{"compound": "CuNi₃Ge₄", "space_group": "Pm", "method": "DFT (r2SCAN)", "theoretical density [g/cc]": 7.96, "ΔE vs. competing phases [meV per atom]": 51, "cohesive energy [eV/atom]": 4.32, "density of states at the Fermi level [per eV per atom]": 0.37}
{"compound": "RbTa7Mo2N10", "space_group": "P-6m2", "method": "r2SCAN+rVV10", "theoretical density [g/cc]": 12.64, "ΔE vs. competing phases [meV per atom]": 57, "cohesive energy [eV/atom]": 7.11, "density of states at the Fermi level [per eV per atom]": 0.06}